crystal & symmetry & system & functional & remark & result \\
\hline
Nb6GeSb & Pm-3 & (201) surface & r2SCAN meta-GGA & - & surface energy 2.09 J/m2 \\
alpha-PbO2-type ZnF$_2$ (221) surface & - & - & r2SCAN+rVV10 & - & surface energy 0.81 J/m2 \\
strontium calcium zinc oxide (Sr$_9$Ca$_{17}$ZnO$_{27}$) & R3m & (11$\bar{2}$3) facet & r2SCAN meta-GGA & may be polar & surface energy 1.39 J/m2 \\
magnesium mercury tin selenide (MgHgSnSe$_4$) & I$\bar{4}$ & - & r2SCAN+rVV10 & - & shear modulus 16 GPa; Young's modulus 41 GPa \\
scandium oxide (Sc$_5$O$_7$) & C2/m & - & r2SCAN meta-GGA & - & formation energy -3.69 eV/atom \\
zinc beryllium selenide (ZnBe$_2$Se$_3$) & Cc & neutral vacant Se site (Va$_{Se}$), Se-rich chemical potentials & r2SCAN+rVV10 & - & formation energy 3.89 eV \\
intermetallic Pt$_6$CuSn & Fm$\bar{3}$m & - & r2SCAN meta-GGA & - & magnetic moment 0.00 μB/atom \\
Ta5GaB2 & I4/mcm & (001) surface & the study of adsorption in BEEF-vdW (on RPBE's structures) & - & spread of the adsorption energy of H over BEEF-vdW's ensemble 0.07 eV \\
Hg$_4$Te$_3$Se & Pmn2$_1$ & - & r2SCAN+rVV10 & - & formation energy -0.17 eV/atom \\
arsenopyrite-type RuSbS & - & - & HSE06 with spin-orbit coupling where it matters, averaged at 300 K, over all directions & - & mean hole mass in HSE06 0.67 mₑ \\
BaAg$_2$GeTe$_4$ & I222 & - & HSE06 with spin-orbit coupling where it matters, averaged at 300 K, over all directions & - & mean hole mass in HSE06 0.41 mₑ \\
iridium zinc silicide (Ir$_4$Zn$_3$Si) & I4/mmm & - & r2SCAN meta-GGA & - & density 15.52 g/cm³; energy above competing phases 5 meV/atom; cohesive energy 5.07 eV/atom; states at Fermi level 0.23 per eV per atom \\
lanthanum copper niobium oxide (La$_3$Cu$_{28}$NbO$_{48}$) & P1 & - & r2SCAN+U & - & formation energy -0.95 eV/atom \\
Pd13Zn3 & Amm2 & - & r2SCAN meta-GGA & - & formation energy -0.26 eV/atom \\
Ag2SiS3 & Cmc21 & - & HSE06 hybrid DFT & - & calculated least direct gap 2.82 eV; calculated band gap with spin-orbit coupling 2.31 eV \\
Ga$_3$SiCN$_3$ & Pm & - & r2SCAN meta-GGA & - & bulk modulus 205 GPa \\
DyPaO4 & P4/mmm & - & HSE06 hybrid DFT & 4f levels left out & calculated least direct gap 4.30 eV; calculated band gap with spin-orbit coupling 3.91 eV \\
Cu$_2$CdSiSe$_3$S & Cm & - & HSEsol & - & formation energy -0.56 eV/atom \\
Bi$_2$GeS$_4$ & R$\bar{3}$m & H at an interstitial site (H$_{i}$) & the study of a defect (r2SCAN+rVV10, against HSE06's band edges) & - & defect's formation energy in mid-gap, under the growth that favours it 0.69 eV \\
Zn8In7GaP8S8 & R3m & - & B3LYP & - & magnetic moment 0.00 μB/atom \\
indium vanadium oxide (InVO$_2$) & C2/m & - & r2SCAN+U & - & density 6.32 g/cm³; energy above competing phases 47 meV/atom; states at Fermi level 0.05 per eV per atom \\
strontium iridium oxide (Sr$_3$Ir$_2$O$_7$) & P2/c & (100) facet & r2SCAN meta-GGA & - & surface energy 0.64 J/m2 \\
Th2Zn17-type Sm$_2$Fe$_{15}$Al$_2$ (11$\bar{2}$0) surface & - & - & r2SCAN meta-GGA & - & surface energy 1.87 J/m2 \\
silver cadmium tin selenide (Ag$_2$CdSnSe$_4$) & Pm & (10$\bar{1}$) facet & r2SCAN+rVV10 & - & surface energy 0.38 J/m2 \\
intermetallic Mg$_6$PtAg$_5$ & Cmmm & - & r2SCAN meta-GGA & - & volume 17.6 Å³/atom \\
stannite Cu$_2$CdGeSe$_4$ & I$\bar{4}$2m & - & HSE06 hybrid DFT & - & formation energy -0.47 eV/atom \\
scandium cobalt silicide (ScCoSi) & Pnma & - & r2SCAN meta-GGA & - & surface energy of the lowest termination of the easiest face 1.58 J/m²; work function of the lowest termination of the easiest face 3.35 eV \\
La2ZnO4 & Pnma & (210) surface & r2SCAN+D4 & - & ionization potential 4.97 eV \\
Ge$_3$TeSe$_2$ & P3m1 & - & r2SCAN meta-GGA & - & holes' distance to the next band at their edge 2.13 eV \\
gold tin oxide (Au$_2$SnO$_3$) & P2$_1$2$_1$2$_1$ & - & r2SCAN meta-GGA & - & formation energy -0.55 eV/atom \\
lithium scandium bromide (Li$_3$ScBr$_6$) & C2 & - & r2SCAN+rVV10 & - & magnetic moment 0.00 μB/atom \\
YSc2Rh & Pnma & - & r2SCAN meta-GGA & - & magnetic moment 0.14 μB/atom \\